Simulation summary

| compound | system | method | remark | ⟨ICOHP⟩ of F–Zr bonds, added F bound to 1 Zr [eV] | mean ICOBI per F–Zr bond, added F with 1 Zr neighbours |
|---|---|---|---|---|---|
| fluorinated monoclinic ZrO2(001) at 7.5 bridging F per square nanometre, following adsorption of 3.7 HF per square nanometre | 1.07 nm² cell | r2SCAN+rVV10 | from a provisional projection | -6.39 | 0.80 |